## LiPdSb (P63/mmc), (10-13) surface
r2SCAN results
work function: 4.02 eV

## Hf2Zr6N(20-21) slab (No. 164)
r2SCAN results
work function: 3.76 eV

## Ta4ReAs4 (I4/m), (110) surface
r2SCAN results
work function: 3.68 eV

## Pd12Cu6Sb (R-3), (11-20) surface
r2SCAN results
work function: 4.82 eV

## TiOF(100) slab (No. 14)
r2SCAN results
work function: 3.12 eV

## Y2IrAl8 (P4/mmm), (113) surface
r2SCAN results
work function: 4.24 eV

## ScCuIn2(112) slab (No. 63)
r2SCAN+rVV10 results
work function: 4.31 eV

## CaTl2Bi(110) slab (No. 123)
r2SCAN+rVV10 results
work function: 3.71 eV

## La3SbI3 (I4132), (310) surface
r2SCAN results
work function: 2.82 eV

## Nd2Ni2Al (Immm), (013) surface, no spin
r2SCAN results
work function: 3.22 eV

## β-NbPd3 (Pmmn), (010) surface
r2SCAN results
work function: 4.77 eV

## Zr5N2(331) slab (No. 15)
r2SCAN+rVV10 results
work function: 3.20 eV

## Ti2Zn5Ge(201) slab (No. 55)
r2SCAN results
work function: 4.36 eV

## RbCdGe(100) slab (No. 14)
r2SCAN results
work function: 2.13 eV

## Cs3P2(111) slab (No. 15)
r2SCAN+rVV10 results
work function: 1.00 eV

## Y6C2N(40-1) slab (No. 12)
r2SCAN results
work function: 3.21 eV

## Hf2Zn(105) slab (No. 139)
r2SCAN results
work function: 3.98 eV

## NiAs-type VP (P63/mmc), (10-10) surface
r2SCAN+rVV10 results
work function: 4.90 eV

## AcB6(110) slab (No. 221)
r2SCAN results
work function: 3.01 eV

## Lu2Rh9B6(11-20) slab (No. 191)
r2SCAN results
work function: 4.02 eV

## NbIr(101) slab (No. 123)
r2SCAN+rVV10 results
work function: 4.33 eV

## Ti5Rh6Al(100) slab (No. 71)
r2SCAN results
work function: 4.35 eV

## LuHfN2(10-17) slab (No. 166)
r2SCAN results
work function: 2.79 eV

## Ca2Pd5P2 (P4/mmm), (102) surface
r2SCAN results
work function: 3.84 eV

## Sc2Nb3Si3(011) slab (No. 63)
r2SCAN results
work function: 3.82 eV

## SrPdIn2 (Cmcm), (130) surface
r2SCAN results
work function: 3.53 eV

## MgHfIr2 (Fm-3m), (110) surface
PBEsol results
work function: 4.45 eV

## Ba2Pd17 (R-3m), (01-12) surface
r2SCAN results
work function: 4.00 eV

## Sc5Si4(121) slab (No. 62)
r2SCAN results
work function: 2.74 eV

## ScO(311) slab (No. 225)
r2SCAN results
work function: 2.86 eV

## ZrMoAl6(113) slab (No. 123)
r2SCAN results
work function: 4.16 eV

## Mg2Pt2Ga(013) slab (No. 71)
r2SCAN results
work function: 3.80 eV